{"formula": "InSb5Te9", "sg": "P3m1", "case": "neutral Sb vacancy (site 4 of 5), 45-atom cell", "xc": "r2SCAN+D3(BJ)", "mean outward shift of the defect site's first shell of neighbours [Å]": -0.056, "largest shift of a host atom [Å]": 0.251}
{"formula": "RhSr₃N₃", "sg": "P6₃/m", "case": "neutral vacancy on the nitrogen sublattice (V_N), 28-site supercell", "xc": "r2SCAN", "mean outward shift of the defect site's first shell of neighbours [Å]": 0.093, "largest shift of a host atom [Å]": 0.167}